First-principles data

rhombohedral LaAlO3 in R-3c, Li on La's site
functional: DFT (r2SCAN)
Bader charge of the Li atom (defect charge 0): 0.92 e
Bader charge of the Li atom (defect charge -2): 0.93 e